Computed values

Formula	Space group	System	Method	Result
monoclinic Sr4GeSeBr2	P2/m	-	PET-OMAD-S (machine-learned potential)	Hill-averaged shear modulus G_H 14.61 GPa; isotropic Young's modulus in the Voigt–Reuss–Hill (VRH) scheme 36.29 GPa; Poisson's ratio ν_H in the Hill approximation 0.242; polycrystalline longitudinal sound velocity 3.181 km s⁻¹; transverse elastic wave velocity in the polycrystal 1.855 km s⁻¹; Debye temperature derived from elastic moduli 192.2 K
tetragonal MgGeTe2	P4/mmm	-	vdW-DF-cx	Hill-averaged shear modulus G_H 33.79 GPa; isotropic Young's modulus in the Voigt–Reuss–Hill (VRH) scheme 82.95 GPa; elastic stiffness coefficient c11 104.0 GPa; elastic stiffness coefficient c12 49.59 GPa; elastic stiffness coefficient c13 7.04 GPa; elastic stiffness coefficient c33 122.9 GPa
tetragonal BaTeSe2	P4mm	-	PET-OMat-S (machine-learned potential)	Hill-averaged shear modulus G_H 13.23 GPa; isotropic Young's modulus in the Voigt–Reuss–Hill (VRH) scheme 35.43 GPa; elastic stiffness coefficient c11 76.79 GPa; elastic stiffness coefficient c12 51.74 GPa; elastic stiffness coefficient c13 11.66 GPa; elastic stiffness coefficient c33 50.56 GPa
Cr5Co	Cmmm	-	MEAM (force field)	Hill-averaged shear modulus G_H 78.17 GPa; isotropic Young's modulus in the Voigt–Reuss–Hill (VRH) scheme 206.0 GPa; Poisson's ratio ν_H in the Hill approximation 0.318; polycrystalline longitudinal sound velocity 6.211 km s⁻¹; transverse elastic wave velocity in the polycrystal 3.210 km s⁻¹; Debye temperature derived from elastic moduli 472.2 K
monoclinic MgHgS2	C2/c	-	MACE-MPA-0+D3(BJ) (machine-learned potential)	Hill-averaged shear modulus G_H 19.85 GPa; isotropic Young's modulus in the Voigt–Reuss–Hill (VRH) scheme 51.33 GPa; Poisson's ratio ν_H in the Hill approximation 0.293; polycrystalline longitudinal sound velocity 3.465 km s⁻¹; transverse elastic wave velocity in the polycrystal 1.874 km s⁻¹; Debye temperature derived from elastic moduli 224.9 K
Nb5In3	Cmmm	on the lattice of Hf5In3	PET-OMAD-S (machine-learned potential)	Hill-averaged shear modulus G_H 24.10 GPa; isotropic Young's modulus in the Voigt–Reuss–Hill (VRH) scheme 66.08 GPa; Poisson's ratio ν_H in the Hill approximation 0.371; polycrystalline longitudinal sound velocity 3.841 km s⁻¹; transverse elastic wave velocity in the polycrystal 1.739 km s⁻¹; Debye temperature derived from elastic moduli 211.4 K
tetragonal Sr4CaO5	I4/m	-	MACE-MPA-0 (machine-learned potential)	Hill-averaged shear modulus G_H 58.85 GPa; isotropic Young's modulus in the Voigt–Reuss–Hill (VRH) scheme 144.3 GPa; elastic stiffness coefficient c11 169.1 GPa; elastic stiffness coefficient c12 48.56 GPa; elastic stiffness coefficient c13 46.25 GPa; elastic stiffness coefficient c33 170.7 GPa
trigonal SnGe2O6	P-31m	-	DFT-PBEsol	Hill-averaged shear modulus G_H 114.8 GPa; isotropic Young's modulus in the Voigt–Reuss–Hill (VRH) scheme 291.8 GPa; elastic stiffness coefficient c11 386.9 GPa; elastic stiffness coefficient c12 156.9 GPa; elastic stiffness coefficient c13 135.7 GPa
orthorhombic TiCo6Pt5	Cmmm	-	SevenNet-l3i5 (machine-learned potential)	Hill-averaged shear modulus G_H 80.27 GPa; isotropic Young's modulus in the Voigt–Reuss–Hill (VRH) scheme 213.9 GPa; Poisson's ratio ν_H in the Hill approximation 0.333; polycrystalline longitudinal sound velocity 4.742 km s⁻¹; transverse elastic wave velocity in the polycrystal 2.375 km s⁻¹; Debye temperature derived from elastic moduli 334.0 K
RbVN2	Fd-3m	on the lattice of CsVN2	DFT-PBEsol	Hill-averaged shear modulus G_H 36.83 GPa; isotropic Young's modulus in the Voigt–Reuss–Hill (VRH) scheme 98.57 GPa; elastic stiffness coefficient c11 131.9 GPa; elastic stiffness coefficient c12 86.28 GPa; elastic stiffness coefficient c44 50.78 GPa
Mg4RuCu3	P4/mmm	-	SevenNet-0 (machine-learned potential)	Hill-averaged shear modulus G_H 25.59 GPa; isotropic Young's modulus in the Voigt–Reuss–Hill (VRH) scheme 70.01 GPa; elastic stiffness coefficient c11 135.6 GPa; elastic stiffness coefficient c12 45.64 GPa; elastic stiffness coefficient c13 80.44 GPa; elastic stiffness coefficient c33 111.7 GPa
MnFe2Pt2Co5	P4mm	-	PET-OMat-S (machine-learned potential)	Hill-averaged shear modulus G_H 78.01 GPa; isotropic Young's modulus in the Voigt–Reuss–Hill (VRH) scheme 204.4 GPa; elastic stiffness coefficient c11 250.5 GPa; elastic stiffness coefficient c12 129.7 GPa; elastic stiffness coefficient c13 158.6 GPa; elastic stiffness coefficient c33 218.8 GPa